According to HISS + transition-state theory with r2SCAN prefactors, H_i in a-In-Ga-Zn-O (In:Ga:Zn = 1:2:1) (model 5 (171 atoms/cell)) (remark: a learned potential made the glass; the activation energy is too high, to judge by measurements; the highest saddle's energy is only estimated) has a log10 defect diffusivity (cm²/s), 100 °C, E$_F$ at conduction band minimum, trapping at q = -1 of -24.3.
According to HISS + transition-state theory with r2SCAN prefactors, H interstitial in an amorphous Ga-Zn mixed oxide (Ga:Zn = 2:1 by moles of metal) (average over samples) (remark: a learned potential made the glass; the activation energy is too high, to judge by measurements) has a log10 D (cm²/s) at 100 °C, q = +1 of -19.2 and a log10 D (cm²/s) at 200 °C, q = +1 of -15.4.
According to HSE06 (relaxed in HSE06) + transition-state theory with r2SCAN prefactors, interstitial H in amorphous In-Ga-Zn oxide (In:Ga:Zn = 5:1:6) (mean over samples) (remark: a learned potential made the glass; the activation energy is too high, to judge by measurements) has a log10 D (cm²/s) at 100 °C, q = +1 of -15.5.
At the DD-PBE0 + transition-state theory with r2SCAN prefactors level, H interstitial in an amorphous In-W mixed oxide (In:W = 14:1 by moles of metal) (model 4 (156 atoms/cell)) (remark: a learned potential made the glass; the activation energy is too high, to judge by measurements on In-Ga-Zn oxides) shows a log10 D (cm²/s) at 100 °C, q = +1 of -16.1, a log10 D (cm²/s) at 200 °C, q = +1 of -13.2, a log10 D (cm²/s) at 300 °C, q = +1 of -11.3 and a log10 D (cm²/s) at 400 °C, q = +1 of -10.0.
At the HISS + transition-state theory with r2SCAN prefactors level, H_i in a-In-Ga-Mg-O (In:Ga:Mg = 1:1:1) (model 3 (154 atoms/cell)) (remark: a learned potential made the glass; the activation energy is too high, to judge by measurements on In-Ga-Zn oxides) shows a log10 D (cm²/s) at 100 °C, q = +1 of -21.8, a log10 D (cm²/s) at 200 °C, q = +1 of -17.4, a log10 D (cm²/s) at 300 °C, q = +1 of -14.5 and a log10 D (cm²/s) at 400 °C, q = +1 of -12.5.
At the DD-PBE0 + transition-state theory with r2SCAN prefactors level, low-density amorphous InGaZnO$_4$ (mass density 5.24 g/cm³) containing an H_i defect (model 2 (168 atoms/cell)) (remark: a learned potential made the glass; the activation energy is too high, to judge by measurements) shows a log10 D (cm²/s) at 100 °C, q = +1 of -15.1, a log10 D (cm²/s) at 200 °C, q = +1 of -12.4, a log10 D (cm²/s) at 300 °C, q = +1 of -10.7 and a log10 D (cm²/s) at 400 °C, q = +1 of -9.5.
According to r2SCAN + transition-state theory, H interstitial in an amorphous In-Ga mixed oxide (In:Ga = 1:5 by moles of metal) (model 2 (180 atoms/cell)) (remark: a learned potential made the glass; the activation energy is too high, to judge by measurements) has a log10 D (cm²/s) at 100 °C, q = +1 of -19.1, a log10 D (cm²/s) at 200 °C, q = +1 of -15.4, a log10 D (cm²/s) at 300 °C, q = +1 of -13.0 and a log10 D (cm²/s) at 400 °C, q = +1 of -11.4.
At the HSE06 + transition-state theory with r2SCAN prefactors level, H interstitial in an amorphous In-Ge mixed oxide (In:Ge = 5:1 by moles of metal) (model 3 (155 atoms/cell)) (remark: a learned potential made the glass; the activation energy is too high, to judge by measurements on In-Ga-Zn oxides) shows a log10 D (cm²/s) at 100 °C, q = +1 of -17.4, a log10 D (cm²/s) at 200 °C, q = +1 of -13.9, a log10 D (cm²/s) at 300 °C, q = +1 of -11.7 and a log10 D (cm²/s) at 400 °C, q = +1 of -10.1.
At the DD-PBE0 + transition-state theory with r2SCAN prefactors level, interstitial H in amorphous In-Ga-Zn oxide (In:Ga:Zn = 5:1:3) (168-atom sample no. 4) (remark: a learned potential made the glass; the activation energy is too high, to judge by measurements) shows a log10 D (cm²/s) at 100 °C, q = +1 of -17.0, a log10 D (cm²/s) at 200 °C, q = +1 of -14.1, a log10 D (cm²/s) at 300 °C, q = +1 of -12.2 and a log10 D (cm²/s) at 400 °C, q = +1 of -10.9.
At the r2SCAN + transition-state theory level, H_i in a-In-Sn-Zn-O (In:Sn:Zn = 4:1:1) (model 6 (150 atoms/cell)) (remark: a learned potential made the glass; the activation energy is too high, to judge by measurements on In-Ga-Zn oxides) shows a log10 D (cm²/s) at 100 °C, q = +1 of -19.9, a log10 D (cm²/s) at 200 °C, q = +1 of -15.9, a log10 D (cm²/s) at 300 °C, q = +1 of -13.3 and a log10 D (cm²/s) at 400 °C, q = +1 of -11.5.
According to HSE06 + transition-state theory with r2SCAN prefactors, interstitial H in amorphous In-Ga-Zn oxide (In:Ga:Zn = 1:1:2) (162-atom sample no. 8) (remark: a learned potential made the glass; the activation energy is too high, to judge by measurements) has a log10 defect diffusivity (cm²/s), 100 °C, E$_F$ at conduction band minimum, trapping at q = -1 of -15.5, a log10 defect diffusivity (cm²/s), 200 °C, E$_F$ at conduction band minimum, trapping at q = -1 of -12.6, a log10 defect diffusivity (cm²/s), 300 °C, E$_F$ at conduction band minimum, trapping at q = -1 of -10.8 and a log10 defect diffusivity (cm²/s), 400 °C, E$_F$ at conduction band minimum, trapping at q = -1 of -9.5.
At the DD-PBE0 + transition-state theory with r2SCAN prefactors level, H_i in a-In-Hf-Zn-O (In:Hf:Zn = 3:1:2) (model 2 (145 atoms/cell)) (remark: a learned potential made the glass; the activation energy is too high, to judge by measurements on In-Ga-Zn oxides) shows a log10 D (cm²/s) at 100 °C, q = +1 of -16.6, a log10 D (cm²/s) at 200 °C, q = +1 of -13.2, a log10 D (cm²/s) at 300 °C, q = +1 of -11.0 and a log10 D (cm²/s) at 400 °C, q = +1 of -9.5.
At the HSE06 (relaxed in HSE06) + transition-state theory with r2SCAN prefactors level, H_i in a-In-Ga-Zn-O (In:Ga:Zn = 1:4:1) (average over samples) (remark: a learned potential made the glass; the activation energy is too high, to judge by measurements) shows a log10 defect diffusivity (cm²/s), 100 °C, E$_F$ at conduction band minimum, trapping at q = -1 of -19.7 and a log10 defect diffusivity (cm²/s), 200 °C, E$_F$ at conduction band minimum, trapping at q = -1 of -15.8.
According to HSE06 (relaxed in HSE06) + transition-state theory with r2SCAN prefactors, oxygen vacancy in amorphous In–Ga–O (In:Ga = 3:1) (model 3 (180 atoms/cell)) (remark: a learned potential made the glass; not checked against measurements) has a log10 defect diffusivity (cm²/s), 100 °C, E$_F$ at conduction band minimum, trapping at q = 0 of -18.4.
At the HSE06 + transition-state theory with r2SCAN prefactors level, interstitial H in amorphous In-Ga-Zn oxide (In:Ga:Zn = 10:1:1) (mean over samples) (remark: a learned potential made the glass; the activation energy is too high, to judge by measurements) shows a log10 defect diffusivity (cm²/s), 100 °C, E$_F$ at conduction band minimum, trapping at q = -1 of -19.4, a log10 defect diffusivity (cm²/s), 200 °C, E$_F$ at conduction band minimum, trapping at q = -1 of -15.6, a log10 defect diffusivity (cm²/s), 300 °C, E$_F$ at conduction band minimum, trapping at q = -1 of -13.1 and a log10 defect diffusivity (cm²/s), 400 °C, E$_F$ at conduction band minimum, trapping at q = -1 of -11.3.
According to HSE06 (relaxed in HSE06) + transition-state theory with r2SCAN prefactors, H_i in a-In-Ga-Zn-O (In:Ga:Zn = 4:1:1) (model 6 (174 atoms/cell)) (remark: a learned potential made the glass; the activation energy is too high, to judge by measurements) has a log10 D (cm²/s) at 100 °C, q = +1 of -21.0, a log10 D (cm²/s) at 200 °C, q = +1 of -16.5, a log10 D (cm²/s) at 300 °C, q = +1 of -13.5 and a log10 D (cm²/s) at 400 °C, q = +1 of -11.5.
According to HSE06 + transition-state theory with r2SCAN prefactors, the H_i defect in amorphous In-Ga-Sn-Zn oxide (In:Ga:Sn:Zn = 2:1:1:2) (model 3 (145 atoms/cell)) (remark: a learned potential made the glass; the activation energy is too high, to judge by measurements on In-Ga-Zn oxides) has a log10 defect diffusivity (cm²/s), 100 °C, E$_F$ at conduction band minimum, trapping at q = -1 of -14.8, a log10 defect diffusivity (cm²/s), 200 °C, E$_F$ at conduction band minimum, trapping at q = -1 of -12.0, a log10 defect diffusivity (cm²/s), 300 °C, E$_F$ at conduction band minimum, trapping at q = -1 of -10.2 and a log10 defect diffusivity (cm²/s), 400 °C, E$_F$ at conduction band minimum, trapping at q = -1 of -8.9.
At the HSE06 + transition-state theory with r2SCAN prefactors level, H interstitial in an amorphous Ga-Zn mixed oxide (Ga:Zn = 1:2 by moles of metal) (model 3 (156 atoms/cell)) (remark: a learned potential made the glass; the activation energy is too high, to judge by measurements) shows a log10 D (cm²/s) at 100 °C, q = +1 of -18.3.
At the r2SCAN + transition-state theory level, interstitial H in amorphous In-Si-Zn oxide (In:Si:Zn = 3:1:2) (145-atom sample no. 3) (remark: a learned potential made the glass; the activation energy is too high, to judge by measurements on In-Ga-Zn oxides) shows a log10 D (cm²/s) at 100 °C, q = +1 of -17.7, a log10 D (cm²/s) at 200 °C, q = +1 of -14.3, a log10 D (cm²/s) at 300 °C, q = +1 of -12.1 and a log10 D (cm²/s) at 400 °C, q = +1 of -10.5.
According to r2SCAN + transition-state theory, interstitial H in amorphous In-Ga-Zn oxide (In:Ga:Zn = 1:3:6) (154-atom sample no. 4) (remark: a learned potential made the glass; the activation energy is too high, to judge by measurements) has a log10 D (cm²/s) at 100 °C, q = +1 of -13.8.
At the HSE06 (relaxed in HSE06) + transition-state theory with r2SCAN prefactors level, H_i in a-In-Ga-Zn-O (In:Ga:Zn = 2:2:1) (model 3 (168 atoms/cell)) (remark: a learned potential made the glass; the activation energy is too high, to judge by measurements) shows a log10 defect diffusivity (cm²/s), 100 °C, E$_F$ at conduction band minimum, trapping at q = -1 of -18.3 and a log10 defect diffusivity (cm²/s), 200 °C, E$_F$ at conduction band minimum, trapping at q = -1 of -14.8.
According to DD-PBE0 + transition-state theory with r2SCAN prefactors, oxygen vacancy in amorphous Ga–Zn–O (Ga:Zn = 1:5) (model 7 (150 atoms/cell)) (remark: a learned potential made the glass; not checked against measurements; corrected for the glass's own relaxation) has a log10 D (cm²/s) at 100 °C, q = +2 of -22.8, a log10 D (cm²/s) at 200 °C, q = +2 of -18.3, a log10 D (cm²/s) at 300 °C, q = +2 of -15.4 and a log10 D (cm²/s) at 400 °C, q = +2 of -13.4.
According to HSE06 + transition-state theory with r2SCAN prefactors, H_i in a-In-Ga-Sn-O (In:Ga:Sn = 4:1:1) (model 6 (155 atoms/cell)) (remark: a learned potential made the glass; the activation energy is too high, to judge by measurements on In-Ga-Zn oxides) has a log10 D (cm²/s) at 100 °C, q = +1 of -21.6, a log10 D (cm²/s) at 200 °C, q = +1 of -17.1, a log10 D (cm²/s) at 300 °C, q = +1 of -14.3 and a log10 D (cm²/s) at 400 °C, q = +1 of -12.3.
According to HISS + transition-state theory with r2SCAN prefactors, H interstitial in an amorphous In-Sn mixed oxide (In:Sn = 5:1 by moles of metal) (average over samples) (remark: a learned potential made the glass; the activation energy is too high, to judge by measurements on In-Ga-Zn oxides) has a log10 D (cm²/s) at 100 °C, q = +1 of -20.5, a log10 D (cm²/s) at 200 °C, q = +1 of -16.4, a log10 D (cm²/s) at 300 °C, q = +1 of -13.8 and a log10 D (cm²/s) at 400 °C, q = +1 of -11.9.